Computed values

* rhombohedral ZnCdGeSiO<sub>6</sub> [R3]: hybrid DFT (HSE06) theoretical width of the largest electronic gap close to E<sub>F</sub> 4.311 eV, theoretical highest occupied to lowest unoccupied eigenvalue gap 4.311 eV
* SiO2, (0001) film, about 7 Å thick, with S for the outermost O: DFT-PBEsol theoretical band gap 2.70 eV
* germanium selenide, 2D form, -1% in-plane biaxial strain: PBE+D3(BJ) (remark: doubtful) ionisation energy 5.32 eV
* trigonal SiGe [P3m1], Ga replacing Si (site 3 of 6), 1 of 18 replaced: DFT (LDA) substitution energy E<sub>sub</sub> 0.35 eV
* Cu2ZnSnSe4 [I-42m], Ni substituting for Cu, 1 in 8: DFT-PBEsol substitution energy E<sub>sub</sub> 0.44 eV
* tetragonal Ag<sub>2</sub>CdO<sub>4</sub> [I4<sub>1</sub>/amd], neutral Ag-site vacancy, 28-atom cell, chemical potentials of the pure elements: DFT-PBE defect formation enthalpy ΔH<sub>f</sub> 3.80 eV
* orthorhombic Pb<sub>3</sub>Sn<sub>2</sub>Se<sub>2</sub>Te<sub>3</sub> (0 1 0) [Imm2], slab thickness = 6.3 Å: DFT-PBEsol electron affinity (EA) 3.33 eV
* delta-GaSe [P63mc]: PBE+D3(BJ) E<sub>f</sub> -0.57 eV atom⁻¹; vs experiment: GaSe (phase not stated): formation enthalpy = -35 kcal/mol (298 K, combustion calorimetry)